interstitial fluorine beneath the stepped Ir(211) surface, areal fluorine concentration 1.4 nm⁻², lowest-energy configuration with the atom in the first 2.15 Å below the surface | rev-vdW-DF2 (remark: a host atom moved far off its site; metastable, as a structure with a displaced host atom lies lower) | perpendicular height of fluorine measured from the outermost atoms of the clean surface -1.97 Å | F–Ir nearest-neighbour distance 2.06 Å | Bader charge on F -0.61 e
TS for F penetration into the Al/Ir-terminated IrAl(110) surface, F coverage 5.9 nm⁻² (3 per cell), least strongly bound atom between its lowest-energy surface and subsurface (depth ≤ 2.15 Å) sites, others stay on the surface | rev-vdW-DF2 (remark: a whole plane shifted sideways, so it may depend on the slab's size; the saddle leads to a state with another adatom moved) | perpendicular height of fluorine measured from the outermost atoms of the clean surface -1.12 Å | F–Al nearest-neighbour distance 1.86 Å | F–Ir nearest-neighbour distance 2.15 Å | distance between F and its nearest F neighbour in the adsorbed layer 4.83 Å | Bader charge on F -0.93 e